Calculated properties

TaNbGe2Si2 (C2/m) by MACE-MPA-0 (machine-learned potential) -> shear modulus (Hill average) 104.3 GPa, Young's modulus (Hill average) 259.8 GPa, Poisson's ratio (Hill average) 0.246, longitudinal speed of sound in a polycrystal 6.054 km/s, transverse speed of sound in a polycrystal 3.515 km/s, elastic Debye temperature 464.9 K
Al2CO (R-3m), +3% biaxial strain in the (11-20) plane by HSE06 hybrid DFT -> calculated band gap 1.35 eV
CsPbCO3F (P-6m2), (0001) biaxial strain, ε = +1.5% by PBEsol+SOC -> energy relative to the unstrained cell 2.300 meV/atom, mean in-plane stress, positive in tension 1.351 GPa
TiTaNb2 (F-43m) by PET-OMat-S (machine-learned potential) -> lowest optical phonon at the zone centre (negative if imaginary) 87.73 cm⁻¹
Li2MgGa (Fm-3m) by HSE12s (remark: without LO-TO splitting) -> highest zone-center phonon 359 cm-1
Zn2Sc6O (Fm-3m) by r2SCAN meta-GGA -> calculated band gap 0.00 eV
Zn2SeTe (P3m1) by r2SCAN meta-GGA -> hole mass (harmonic mean over directions) 0.296 m_e
Mg2ZrIn (P4/mmm) by revTPSS -> density of states within about 0.2 eV of the Fermi level 0.580 states/eV per atom
HfZr2TiO8 (P-42m), +1% biaxial strain in the (100) plane, other dimensions held by RS-DDH -> calculated band gap 5.37 eV
Cu2ZnSiS4 (Pmn21), 5 GPa by DSH -> calculated smallest direct gap 3.450 eV [experimental value: Cu2ZnSiS4 (wurtz-stannite, Pmn21) at ambient pressure: smallest direct gap = 3.32 eV (300 K)]
La6N2O2SeS3 (Cm) by r2SCAN meta-GGA -> mean electronic relative permittivity 5.666, long-wavelength refractive index (mean over directions) 2.380
Ru3Ni3Ge2Si (P-62m) by HSE06 hybrid DFT -> calculated band gap 0.00 eV
InAl2N3 (Imm2), (001) biaxial strain, ε = +3.6% by PET-MAD-S 1.6 (machine-learned potential) -> energy relative to the unstrained cell 21.95 meV/atom, mean in-plane stress, positive in tension 7.856 GPa
Sc2AgGa3 (Pmm2), 4 GPa by DFT (PBEsol) -> volume 16.9 Å³/atom
CdAsS2Br (C2/m) by r2SCAN meta-GGA (remark: doubtful) -> mean electronic relative permittivity 7.327, long-wavelength refractive index (mean over directions) 2.707
CdZnGa4O8 (R3m), keeping the CdZnIn4O8 lattice by r2SCAN meta-GGA -> calculated band gap 0.78 eV